Calculated properties

Crystal	Space group	System	Functional	Result
BaCO3 (barium carbonate)	#12	-	GGA-PBEsol	calculated direct band gap 4.321 eV
SnBi	#44	at a (100) biaxial strain of +2.4%	r²SCAN	average DOS within approximately ±0.4 eV of the Fermi level 0.496 states/eV per atom